## cubic niobium metal [Im-3m], interstitial B atom
PBEsol results
remark: not checked against measurements
relative formation energy of B (most stable site = 0): 0.00 eV